First-principles data

According to r2SCAN ΔSCF, Sn on Ga's site next to interstitial O in InGaZnO4 (P2/m) (Ga and Zn ordered in rows, charge -1, atom: Sn with 6 O at 1.93 to 2.17 Å, part of the defect) (remark: such values missed their lab check, which had only other elements) has a Sn 3d binding energy minus that of tin substituting for gallium in charge state +1 of -1.65 eV, an initial-state Sn 3d binding-energy shift with respect to the Sn_Ga defect with charge +1 of -1.66 eV and a final-state screening term in ΔEB(Sn 3d) relative to Sn_Ga(q = +1) of 0.01 eV. At the r2SCAN ΔSCF level, the hydrogen interstitial next to the hydrogen interstitial in alpha-SnO (P4/nmm, no. 129) (charge +2, atom: Sn with 3 O at 2.11 to 2.22 Å, 2.5 Å from the defect) (remark: such values missed their lab check, which had only other elements) shows a Sn 3d core-level shift relative to the perfect crystal of 0.44 eV, an initial-state component of the tin 3d XPS chemical shift, referenced to the defect-free host of 0.60 eV and a screening contribution to the Sn 3d binding-energy shift with respect to the pristine crystal of -0.16 eV. At the r2SCAN ΔSCF level, F on O's site next to N on O's site in rutile SnO2 (P42/mnm) (charge 0, atom: Sn with 1 N at 2.00 Å, 4 O at 2.03 to 2.08 Å and 1 F at 2.27 Å, 2.0 Å from the defect) (remark: such values missed their lab check, which had only other elements) shows a Sn 3d core-level shift relative to the perfect crystal of -0.12 eV, an initial-state component of the tin 3d XPS chemical shift, referenced to the defect-free host of -0.03 eV and a screening contribution to the Sn 3d binding-energy shift with respect to the pristine crystal of -0.09 eV. At the HSE06 ΔSCF on r2SCAN geometries level, the nitrogen interstitial next to a substitutional tin impurity in Si-I (charge +1, atom: Sn with 5 Si at 2.55 to 3.22 Å, part of the defect) (remark: such values missed their lab check, which had only other elements; one k-point can split like atoms by about 0.3 eV) shows a Sn 3d binding energy minus that of tin substituting for silicon in charge state 0 of 0.66 eV.